{"formula": "non-crystalline In–Ga–Zn oxide with [In]:[Ga]:[Zn] = 1:1:2", "case": "In atom (neighbours O at 2.14, 2.22, 2.27, 2.37 and 2.45 Å; H at 1.81 Å; nearest metal Zn at 3.09 Å; 1.81 Å from the defect) at an O vacancy holding one H (charge -1; as H on metal; the missing O was bonded to 2 In and 2 Zn; nearest metals Zn at 1.6 Å, In at 1.9 Å, Zn at 2.3 Å, In at 2.8 Å and Zn at 3.5 Å)", "xc": "LAK on r²SCAN geometries", "remark": "such values missed their lab check, which had only other elements; a learned potential made the glass; metals trap two of the electrons, and in HSE06 such forms are almost never as stable as charge +1", "quadrupole coupling C_Q of ¹¹⁵In [MHz]": -321, "field-gradient asymmetry η": 0.83}
{"formula": "a single Ru adatom on Nb(100)", "xc": "PBEsol", "remark": "the same calculation in r2SCAN+rVV10 missed its lab check on barriers", "hopping diffusion barrier in the easiest direction [eV]": 1.449, "barrier for exchange with a surface atom [eV]": 1.677}
{"formula": "gas-phase ion-pair formation e⁻ + SiI(OMe)2 → SiI(OMe)⁻ + OCH3⁺ (rearranged) + e⁻", "xc": "PBE0-D3(BJ)//ωB97X-D3(BJ)", "remark": "not checked against measurements", "thermochemical threshold energy at 0 K [eV]": 9.33}
{"formula": "gaseous OsF5", "case": "name: osmium pentafluoride", "xc": "ωB97X-D3(BJ)", "zero-point energy [eV]": 0.304, "lowest harmonic wavenumber [cm-1]": 112, "highest harmonic wavenumber [cm-1]": 764}
{"formula": "gas-phase electron-impact dissociative ionization TiCl₃(OAc) + e⁻ → Cl⁺ + TiCl₂(OAc) + 2e⁻", "xc": "B2GP-PLYP-D3(BJ)//ωB97X-D3(BJ)", "remark": "not checked against measurements", "thermochemical threshold energy at 0 K [eV]": 16.29}
{"formula": "corundum (Al₂O₃)", "case": "Co substitutional on Al, neutral point defects, number density 1·10²⁰ cm⁻³", "xc": "r²SCAN + T-matrix and Boltzmann transport", "remark": "this method missed its lab check", "mean phonon-defect scattering rate from the mass change alone (2 THz) [ns⁻¹]": 0.11, "mean phonon-defect scattering rate from the mass change alone (3 THz) [ns⁻¹]": 0.69, "mean phonon-defect scattering rate from the mass change alone (4 THz) [ns⁻¹]": 3.1, "mean phonon-defect scattering rate from the mass change alone (6 THz) [ns⁻¹]": 54, "mean phonon-defect scattering rate from the mass change alone (8 THz) [ns⁻¹]": 78, "mean phonon-defect scattering rate from the mass change alone (12 THz) [ns⁻¹]": 35}
{"formula": "non-crystalline In–Ga–Zn oxide with [In]:[Ga]:[Zn] = 4:1:1", "case": "In atom (with a share of the trapped electrons; neighbours O at 2.12, 2.16, 2.21 and 2.24 Å; nearest metal Ga at 2.77 Å; 2.04 Å from the defect) at an O vacancy (charge 0; the missing O was bonded to 2 In, 1 Ga and 1 Zn; nearest metals Ga at 1.3 Å, In at 2.0 Å, In at 2.4 Å, Zn at 2.5 Å and In at 3.5 Å)", "xc": "LAK ΔSCF on r²SCAN geometries", "remark": "not checked against measurements; a learned potential made the glass", "core-level In 3d binding-energy shift (relative to its element's mean in the defect-free film) [eV]": -0.38}
{"formula": "Ti at an Ta site in a-Ta₄N₅", "case": "site-averaged", "xc": "r2SCAN", "remark": "not checked against measurements; a learned potential made the glass", "substitution energy (against bulk Ti and bulk Ta) [eV]": -1.18}
{"formula": "gas-phase reaction Y(NHtBu)3 → Y(NHtBu)2 + NHtBu", "xc": "a collision-limit estimate on ωB97M-V//PBE0-D3(BJ)", "remark": "not checked against measurements", "log10 of an upper bound on the high-pressure rate constant in s⁻¹ (200 °C)": -22.2, "log10 of an upper bound on the high-pressure rate constant in s⁻¹ (300 °C)": -14.6, "log10 of an upper bound on the high-pressure rate constant in s⁻¹ (400 °C)": -9.3}
{"formula": "Br adatom on free-standing monolayer h-BN", "xc": "rev-vdW-DF2", "remark": "not checked against measurements", "binding energy of the free neutral atom to the sheet (positive if bound) [eV]": 0.57}
{"formula": "monoclinic HfO₂", "sg": "P2₁/c", "case": "F substitutional on O neighboring a F substitutional on O, charge state 0, at the O site coordinated by 3 Hf at 2.04–2.14 Å", "xc": "r2SCAN", "remark": "such values missed their lab check, which had only other elements; the frozen core may make Hf's shifts 10 to 20% too large", "initial-state Hf 4f binding-energy shift from the perfect crystal (one atom 1.7 Å from the defect's centre) [eV]": 0.24, "initial-state Hf 4f binding-energy shift from the perfect crystal (one atom 2.4 Å from the defect's centre) [eV]": 0.39, "initial-state Hf 4f binding-energy shift from the perfect crystal (one atom 2.6 Å from the defect's centre) [eV]": 0.01, "initial-state Hf 4f binding-energy shift from the perfect crystal (one atom 2.7 Å from the defect's centre) [eV]": 0.35, "initial-state Hf 4f binding-energy shift from the perfect crystal (one atom 3.7 Å from the defect's centre) [eV]": -0.55, "initial-state Hf 4f binding-energy shift from the perfect crystal (one atom 4.5 Å from the defect's centre) [eV]": 0.18}
{"formula": "hydrogen-passivated Si(100)-2×1 surface with one hydrogen atom on each dimer atom", "case": "etch step (*Si)2(*SiH)SiBr + HF(g) → (*Si)2SiBrF + *SiH2 (HF breaking the Si-Si dimer bond), 1.18 nm² surface cell", "xc": "transition-state theory on RPBE//r²SCAN+rVV10", "remark": "r2SCAN+rVV10 missed its lab check on barriers", "log10 of the rate of crossing the barrier in s⁻¹ (from the gas at 1 Torr, per free site, 25 °C)": -26.0, "log10 of the rate of crossing the barrier in s⁻¹ (from the gas at 1 Torr, per free site, 250 °C)": -13.5, "log10 of the rate of crossing the barrier in s⁻¹ (from the gas at 1 Torr, per free site, 600 °C)": -6.7}
{"formula": "amorphous In-Ga oxide (In:Ga = 3:1)", "case": "O atom (bonded to 1 In and 2 Ga; 3.45 Å from the defect) at interstitial H (charge -1; as H on metal; nearest metals In at 1.8 Å, In at 2.0 Å, Ga at 2.8 Å, In at 3.0 Å and Ga at 3.7 Å)", "xc": "r2SCAN", "remark": "not checked against measurements; a learned potential made the glass; usually not the lowest form at this charge; without the cell's charged background, about 0.2 eV higher per unit of positive charge; with the core hole its sign may differ", "initial-state O 1s binding-energy shift (relative to its element's mean in the defect-free film) [eV]": -0.37, "initial-state O 1s binding-energy shift (relative to the same atom without the defect) [eV]": -0.17}
{"formula": "gaseous P(NH2)2", "case": "name: diamidophosphorus", "xc": "ωB97M-V//ωB97X-D3(BJ)", "change in the cation's energy on relaxing from the neutral's geometry [eV]": -0.82}
{"formula": "reaction W(CO)(NH₃)(g) + e⁻ → W(CO)(g) + NH₃⁺(g) + 2e⁻", "xc": "B2GP-PLYP-D3(BJ)//ωB97X-D3(BJ)", "remark": "not checked against measurements; a ground state's spin is unsure", "thermochemical threshold energy at 0 K [eV]": 11.62}
{"formula": "gas-phase dissociative electron attachment e⁻ + Ge(SiMe3)Cl3 → Ge(SiMe3)Cl2⁻ + Cl", "xc": "ωB97M-V//ωB97X-D3(BJ)", "remark": "not checked against measurements", "thermochemical threshold energy at 0 K [eV]": 1.27}
{"formula": "bare cubic TaN(100), distorted", "case": "Si atom (in H4NSi2; bonded to H and N, and to 2 N of the surface) of reacted trisilylamine (split into SiH2 (on N and Ta), 3 × H (on Ta) and H4NSi2 (on N and Ta)), coverage 0.65 per nm²", "xc": "r²SCAN ΔSCF on r²SCAN+rVV10 geometries", "remark": "its lab check passed, but had no case like this; the thin slab distorts; the surface is metastable, as it has a lower form; the slab is probably too thin, so it may be 0.4 eV off; other products may be lower", "core-level Si 2p3/2 binding energy (from the Fermi level, calibrated to one measured line) [eV]": 101.35}
{"formula": "6-atom Pt cluster on TiN(111) capped by 1 ML O occupying the N sites of the following layer", "case": "lowest in energy among the heaped or upright isomers", "xc": "r²SCAN+rVV10", "remark": "an idealized termination", "shortest Pt-Pt distance within the cluster [Å]": 2.39, "shortest distance to a surface O atom [Å]": 2.05, "net Bader charge on the cluster [e]": 0.43, "net Hirshfeld spin moment on the cluster [μB]": 1.8, "adhesion energy against the free cluster frozen in this shape (positive if bound) [eV]": 4.20}
{"formula": "InGaZnO4", "sg": "P2/m", "case": "S on O's site, with its cations ordered, on the O site with 3 In + 1 Zn neighbours at a mean 2.12 Å, net spin 0 μB at charge +4 and 1 μB at charge +3", "xc": "HSE06", "remark": "it has rearranged away from the named sites; one charge is never the lowest (negative U); an unsure charge correction; such barriers missed their lab check, and real ones can be far lower", "classical capture barrier from the configuration-coordinate curves (hole capture at charge +3) [eV]": 0.07}
{"formula": "gaseous Ru(NMe2)⁺", "case": "quintet, cation of: (dimethylamido)ruthenium", "xc": "PBE0-D3(BJ)//ωB97X-D3(BJ)", "remark": "the triplet is spin-contaminated, so the true gap may differ much; a ground state's spin is unsure", "electronic energy of the triplet relative to the quintet [eV]": 0.04}
{"formula": "reaction Mo((CH3)3CN)* → Mo(CH3C(CH2)(CH3)N)* + H* on Si-terminated tetragonal MoSi2(112)", "xc": "r²SCAN+rVV10//rev-vdW-DF2", "remark": "the same calculation in rev-vdW-DF2 missed its lab check; the barrier may be too low, as DFT didn't follow the whole path", "activation barrier from the adsorbed reactant [eV]": 1.13}
{"formula": "bare Mo(110)", "case": "reaction Si(nPr)(OMe)3 → SiC5H13O2* + CH2O* + H* (in which further bonds part too; Si(nPr)(OMe)3 = trimethoxy(propyl)silane), 1.12 nm² cell, gas at 10 Pa", "xc": "transition-state theory on rev-vdW-DF2//r²SCAN+rVV10", "remark": "this method missed its lab check on sticking probabilities; with estimated vibrations", "log10 of the reaction probability per collision (250 °C)": 0.0}
{"formula": "chlorine substituting for oxygen in amorphous indium gallium zinc oxide (In:Ga:Zn = 4:2:3)", "case": "E_F at the CBM, chemical potentials referenced to ½Cl₂ and ½O₂", "xc": "HSE06", "remark": "a learned potential made the glass; not checked against measurements", "standard deviation over sites of the formation energy (charge +1) [eV]": 0.60}
{"formula": "abstraction ScCl₃(g) + H(g) → ScCl₂(g) + HCl(g)", "xc": "transition-state theory with Eckart tunneling on ωB97M-V//ωB97X-D3(BJ)", "remark": "not checked against measurements; in ωB97M-V at 300 °C it's limited by the products' separation, so only an upper bound; overstated, as the saddle lies below the reactants", "log10 of the rate constant in cm³ molecule⁻¹ s⁻¹ (100 °C, high-pressure limit)": -15.5, "log10 of the rate constant in cm³ molecule⁻¹ s⁻¹ (200 °C, high-pressure limit)": -13.9, "log10 of the rate constant in cm³ molecule⁻¹ s⁻¹ (300 °C, high-pressure limit)": -12.8, "log10 of the rate constant in cm³ molecule⁻¹ s⁻¹ (400 °C, high-pressure limit)": -12.1}